According to hybrid DFT (HSE06), BaPdO3 in #186 (remark: doubtful) has a harmonic mean of the directional hole effective masses of 3.349 mₑ. According to DFT-PBEsol, Ag2PbSiSe2Te2 in #5 has a me* of 0.31 mₑ. At the MACE-MPA-0 (machine-learned potential) level, HfTaRu2O8 in #12 shows a VRH shear modulus G of 68.47 GPa, a Hill-averaged Young's modulus of 184.4 GPa, a Poisson's ratio νH in the Hill approximation of 0.347, an isotropic aggregate VP of 5.998 km/s, an isotropic aggregate VS of 2.907 km/s and a ΘD (elastic) of 427.5 K. According to DFT (LDA), tetragonal SrZrO3 in I4/mcm (at 12 GPa) (remark: doubtful) has a harmonic mean of the directional hole effective masses of 0.804 mₑ. According to hybrid DFT (HSE06), AuPd3 in Cmmm has a near-Fermi-level density of states (DOS, window half-width ≈ 0.2 eV) of 0.970 states/eV per atom and a ⟨vF⟩ of 3.636 10⁵ m/s. At the HISS+SOC level, Y4PdAu2Zn in R-3m shows a near-Fermi-level density of states (DOS, window half-width ≈ 0.2 eV) of 0.421 states/eV per atom. According to MACE-MPA-0 (machine-learned potential), MgCdTe2 in #115 has a volume of 35.7 Å³ per atom. According to DFT-PBEsol, CuHg2GaTe4 in I-4 has a VRH shear modulus G of 18.98 GPa, a Hill-averaged Young's modulus of 50.36 GPa, an elastic modulus C11 of 64.56 GPa, an elastic modulus C12 of 40.66 GPa, an elastic modulus C13 of 40.64 GPa and an elastic modulus C33 of 62.31 GPa. According to vdW-DF-cx, As5P3 in P1 (P1 order with 58% unlike pairs) (remark: doubtful: it includes the strain energy of another functional's geometry) has an energy relative to the P1 ordering with 75% unlike pairs of -9.022 meV atom⁻¹. At the hybrid DFT (HSE06) level, Ca2ZrPt7P3 in I-4m2 shows a heat of formation of -1.16 eV per atom. At the DFT (LDA) level, InSbS2 in C2/m shows a heat of formation of -0.50 eV per atom. At the DFT (r2SCAN) level, TaPt2Pd in #59 (+0.8% biaxial strain in the (001) plane) shows a near-Fermi-level density of states (DOS, window half-width ≈ 0.2 eV) of 0.416 states/eV per atom, a total energy per atom referenced to zero strain of 2.765 meV atom⁻¹ and an average in-plane normal stress (+ tensile, − compressive) of 3.470 GPa.